{"compound": "Ru4GeP", "space_group": "P4mm", "method": "GGA-PBEsol", "DOS within ~0.4 eV of EF [states/eV per atom]": 0.942}
{"compound": "lutetium diboride (LuB2)", "system": "(11-20)-oriented slab, about 10 Å thick, with Zr for the outermost Lu", "method": "GGA-PBEsol", "avg. NN distance rNN [angstrom]": 2.032, "vertical distance between the top and bottom atoms [angstrom]": 8.078, "first-neighbor distance from a substitutional site to the film's host atoms [angstrom]": 2.591}